Computed values

monoclinic BiO6ScSr2 [P2_1/c], Li substitutional on Sr, at the chemical potential limit most favorable to the defect; r²SCAN with HSE06 band edges (remark: further charges may be stable); midgap formation energy 1.82 eV